Computed values

Rh3TmB (Pm-3m), (100) face, TmRh-terminated, with Rh2B beneath and, on the other side, Rh2B-terminated, with TmRh beneath / r2SCAN / average surface energy: 2.25 J/m2 / directionally averaged mean tensile surface stress f: 1.6 N/m
Sn4Ag4Ho3 (Immm), (001) face, HoSn2-terminated, with Ho beneath and, on the other side, Ho-terminated, with 2 Ag beneath / r2SCAN / average surface energy: 1.17 J/m2 / directionally averaged mean tensile surface stress f: 1.6 N/m
SnIn2Se (I-42d), (101) face, In-terminated, with Se, In and Se beneath and, on the other side, Sn-terminated, with In and Sn beneath / r2SCAN+rVV10 / average surface energy: 0.63 J/m2 / directionally averaged mean tensile surface stress f: 1.0 N/m
TiSc4N5 (I4/mmm), (101) face, terminated by a half-occupied layer of Sc, with N, Sc, N, Sc, N and Sc beneath and, on the other side, terminated by a half-occupied layer of Sc, with N and Ti beneath / r2SCAN / average surface energy: 2.96 J/m2 / directionally averaged mean tensile surface stress f: -0.5 N/m
Cu2MnIn (Fm-3m), (100) surface, ending in 2 Cu over MnIn and, on the other side, ending in MnIn over 2 Cu / r2SCAN / average surface energy: 1.51 J/m2 / directionally averaged mean tensile surface stress f: 2.1 N/m
HgGa4Sb4Te (R3m), (0001) surface, ending in half a plane of Hg over Sb and, on the other side, ending in half a plane of Hg over Te / r2SCAN+rVV10 / average surface energy: 0.58 J/m2 / directionally averaged mean tensile surface stress f: 0.9 N/m
ZnCo4Zr (F-43m), (111) face, Zn-terminated, with Co beneath and, on the other side, terminated by 3 Co, with Zr beneath / r2SCAN / average surface energy: 2.16 J/m2 / directionally averaged mean tensile surface stress f: 0.9 N/m
Fe6AlGe (P4/mmm), (100) surface, ending in 4 Fe over Fe2AlGe and, on the other side, ending in Fe2AlGe over 4 Fe / r2SCAN / average surface energy: 2.22 J/m2 / directionally averaged mean tensile surface stress f: 2.5 N/m
Ga3BN4 (Cm), (110) surface, ending in Ga over N and, on the other side, ending in N over Ga and N / r2SCAN / average surface energy: 2.01 J/m2 / directionally averaged mean tensile surface stress f: -0.7 N/m
CoFe14Ge (Cmmm), (110) face, Fe3Ge-terminated, with 4 Fe beneath and, on the other side, terminated by 4 Fe, with Fe3Co beneath / r2SCAN / average surface energy: 2.40 J/m2 / directionally averaged mean tensile surface stress f: 2.3 N/m
W3Ta (Immm), (001) face, terminated by 2 W, with TaW beneath and, on the other side, TaW-terminated, with 2 W beneath / r2SCAN / average surface energy: 3.37 J/m2 / directionally averaged mean tensile surface stress f: 4.6 N/m
Sc2RuAl3 (P63/mmc), (10-11) surface, ending in Sc over 2 Al and, on the other side, ending in Sc over Al / r2SCAN / average surface energy: 1.85 J/m2 / directionally averaged mean tensile surface stress f: 1.3 N/m